{"compound": "ordered Mo0.5W0.5O3", "space_group": "No. 85", "method": "HSE06", "formation energy [eV/atom]": -2.0}
{"compound": "Li2Mg2InGaO6", "space_group": "No. 5", "method": "GGA-PBEsol", "formation energy [eV/atom]": -2.2}
{"compound": "Ca2Mg3Ag", "space_group": "No. 166", "method": "r²SCAN", "formation energy [eV/atom]": -0.2}
{"compound": "Al5P4As", "space_group": "I-4m2", "method": "GGA-PBEsol", "formation energy [eV/atom]": -0.5}
{"compound": "TiTaCu", "space_group": "No. 129", "method": "SCAN", "remark": "doubtful: it includes the strain energy of another functional's geometry", "formation energy [eV/atom]": -0.1}
{"compound": "Fe8Co2SnGe", "space_group": "I4/mmm", "method": "GGA-PBEsol", "formation energy [eV/atom]": 0.0}
{"compound": "Ti3TaIn2", "space_group": "P-3m1", "method": "HSE06", "formation energy [eV/atom]": -0.2}
{"compound": "LuZr3N4", "space_group": "No. 221", "method": "LDA", "formation energy [eV/atom]": -2.2}
{"compound": "InGaAl2N3As", "space_group": "Cm", "method": "r2SCAN+rVV10", "remark": "doubtful: it includes the strain energy of another functional's geometry", "formation energy [eV/atom]": -0.7}
{"compound": "Ca2Mg2Se3S", "space_group": "No. 38", "method": "r²SCAN", "formation energy [eV/atom]": -1.9}
{"compound": "MnAs2", "space_group": "No. 58", "method": "SevenNet-0 (machine-learned potential)", "formation energy [eV/atom]": -0.3}
{"compound": "Cd3SnTe4", "space_group": "No. 121", "method": "LDA", "remark": "doubtful: it includes the strain energy of another functional's geometry", "formation energy [eV/atom]": -0.2}
{"compound": "Pb3Cd2S3Te2", "space_group": "No. 160", "method": "HSE06", "formation energy [eV/atom]": -0.5}
{"compound": "Cs2AuCl", "space_group": "Cmcm", "method": "SCAN+rVV10", "remark": "doubtful: it includes the strain energy of another functional's geometry", "formation energy [eV/atom]": -1.3}
{"compound": "InGaSSe", "space_group": "Cm", "method": "LDA", "remark": "doubtful: it relaxed to a cell whose proportions differ from the given one's by over 8%", "formation energy [eV/atom]": -0.5}
{"compound": "ScCu2Ga3", "space_group": "P6/mmm", "method": "HSE06", "formation energy [eV/atom]": -0.3}
{"compound": "TiPtNiAl", "space_group": "F-43m", "method": "GGA-PBEsol", "formation energy [eV/atom]": -0.8}
{"compound": "CsNaZrF6", "space_group": "No. 149", "method": "r²SCAN", "formation energy [eV/atom]": -3.6}
{"compound": "RbCdLaF6", "space_group": "No. 149", "method": "SevenNet-0 (machine-learned potential)", "formation energy [eV/atom]": -3.1}
{"compound": "MgCd3Hg2Se2Te4", "space_group": "No. 1", "method": "HSE06", "formation energy [eV/atom]": -0.6}
{"compound": "ZrTaS4", "space_group": "Cm", "method": "r²SCAN", "remark": "doubtful: it includes the strain energy of another functional's geometry", "formation energy [eV/atom]": -1.4}
{"compound": "MgHf2C", "space_group": "No. 194", "method": "MS-B86bl", "formation energy [eV/atom]": -0.5}
{"compound": "Tl2Au2Se3S", "space_group": "Amm2", "method": "optB88-vdW", "remark": "doubtful: it includes the strain energy of another functional's geometry", "formation energy [eV/atom]": -0.2}
{"compound": "Pb3S2Se", "space_group": "No. 71", "method": "rVV10", "formation energy [eV/atom]": -0.7}